compound	space group	system	functional	result	experiment
ordered Sc0.5Al0.5N	P3m1	+0.8% (0001) biaxial strain	PBEsol	elastic constant C33 147.0 GPa; elastic constant C44 81.61 GPa; energy relative to the unstrained cell 0.870 meV/atom; mean in-plane stress, positive in tension 1.387 GPa; Poisson's ratio (Hill average) 0.330; longitudinal speed of sound in a polycrystal 8.281 km/s	-
Mg2Si	Fm-3m	ε_[111] = +1%, uniaxial	PBEsol	transverse speed of sound in a polycrystal 4.795 km/s; elastic Debye temperature 567.7 K	unstrained Mg2Si (Fm-3m): Debye temperature 450 K
NiGa2	P-3m1	lattice parameters set to NiAl2 values	PBE	density of states within about 0.2 eV of the Fermi level 0.419 states/eV per atom	-
TiRu3Nb2	P-3m1	-	PBEsol	formation energy -0.35 eV/atom	-
W7Ti	Pm-3	-	PBE	volume 16.4 Å³/atom	-
Na	P6_3/mmc	-	r²SCAN	resistivity times mean free path, ρλ (in the basal plane) 14.25 10⁻¹⁶ Ω m²; resistivity times mean free path, ρλ (along c) 14.28 10⁻¹⁶ Ω m²; energy relative to the bcc structure -0.31 meV/atom	-
ordered Hf0.5Ti0.5C	P4/mmm	-	r²SCAN	volume 11.4 Å³/atom	-
RhTe	P6_3/mmc	-	PBEsol	phonon-limited resistivity at 300 K 22.3 μΩ cm	-
zinc-blende GaSb	-	+2% equibiaxial strain in (110), other strain components zero	PBEsol	mean distance to the nearest neighbour 2.674 Å; shortest distance from Ga to its first shell of neighbours 2.674 Å; longest distance from Ga to its first shell of neighbours 2.689 Å	-
AlBN2	P3m1	-	HSEsol	computed smallest direct gap 6.465 eV	-
rock-salt KCl	Fm-3m	-	GW (G0W0@PBE)	computed smallest direct gap 8.177 eV	band gap 8.7 eV (single crystal, direct)
VWN	P4/nmm	-	PET-MAD-S 1.6 (machine-learned potential)	bulk modulus 273 GPa	-
NaInSe2	R-3m	-	PBEsol	computed smallest direct gap 1.225 eV	-
AlSb	F-43m	+1.5% (001) biaxial strain	PBEsol on HSE06 bands with spin–orbit coupling	electron mobility at 300 K (mean over directions) 569.4 cm²/(V s); electron mobility at 300 K (in the strained plane, on average) 756.9 cm²/(V s); electron mobility at 300 K (normal to the strained plane) 194.3 cm²/(V s); hole mobility at 300 K (mean over directions) 929.4 cm²/(V s); hole mobility at 300 K (in the strained plane, on average) 759.5 cm²/(V s); hole mobility at 300 K (normal to the strained plane) 1269 cm²/(V s)	unstrained AlSb (F-43m): electron mobility 200 cm²/(V s) (298 K); unstrained AlSb (zincblende, F-43m): hole mobility 0.04 m²/(V s) (298 K)
Ba3Zn2Cd	P-3m1	-	LDA	density of states within about 0.4 eV of the Fermi level 0.801 states/eV per atom; shear modulus (Hill average) 17.08 GPa; Young's modulus (Hill average) 42.72 GPa; highest zone-centre vibration of the computed cell 106.4 cm⁻¹; energy of mixing from BaCd and BaZn in the Pm-3m structure 6.059 meV/atom; Poisson's ratio (Hill average) 0.250	-
In	I4/mmm	+4.5% shear strain between [001] and [100]	PBE	density of states within about 0.2 eV of the Fermi level 0.459 states/eV per atom; mean Fermi velocity 14.28 10⁵ m/s; energy relative to the unstrained cell 1.119 meV/atom; shear stress 0.316 GPa	-